With DFT-r2SCAN, we obtain for Ag2LaSbTe3S (Pm) (on the lattice of Na2LaSbTe3S) a calculated electronic band gap of 0.65 eV. With rev-vdW-DF2, we obtain for monoclinic Te3Se4 (C2/m) (at 4.5 gigapascals) (remark: doubtful: it relaxed to a cell whose proportions differ from the given one's by over 8%) a calculated electronic band gap of 0.00 eV. Calculations on tetragonal In2AlSb3 (I4/mmm) with DFT (LDA) yield a calculated electronic band gap of 0.00 eV. Calculations on tetragonal CO2 (carbon dioxide) (P42/mnm) (at 1 gigapascals) with HSE06+D3 yield a calculated electronic band gap of 8.38 eV.